Computed values

compound & case & method & remark & result \\
\hline
C in the Mo Σ17 (530)[001] symmetric tilt GB (bcc) & one solute atom per 0.87 nm² & r2SCAN & this method missed its lab check & E$_{seg}$ at the most stable segregation site, relative to an interstitial site in bulk Mo (negative if bound) -2.28 eV \\
otherwise H-terminated Si(001)-2×1 & band of the antisymmetric Si-H stretch of SiH3 bonded to Ge (2 modes per cell) at the reacting site after the step SiH3Cl(g) → SiH3* + Cl* (at neighbouring atoms of two dimers in one row (bare Ge and bare Ge)), 2.4 nm² cell & r2SCAN+rVV10 & not checked against measurements; this method's intensities are noisy on Si and Ge, and weak ones by twofold or more; the product may have lower forms & absolute IR intensity A per cell (E-field perpendicular to the surface) 8.8 km/mol \\
antipolar orthorhombic (Pbca) HfO2 with Gd on 12.5% of the cation sites, Ge on 6.25% of the cation sites and compensating vacancies on 3.12% of the O sites & stress-free, one quasi-random Hf26Gd4Ge2O62 cell & LDA & not checked against measurements; a more distorted form of the stress-free antipolar phase is lower & ΔE relative to the polar Pca2_1 phase 0.6 meV per formula unit \\
CoF$_2$ on Si-terminated CoSi$_2$(111) & - & rev-vdW-DF2 & this method missed its lab check; some starts fell apart, so it may be short-lived & E$_{ads}$ (negative if bound) -2.96 eV; formation energy with Co(s), HF(g) and H$_2$(g) as reference states -0.48 eV \\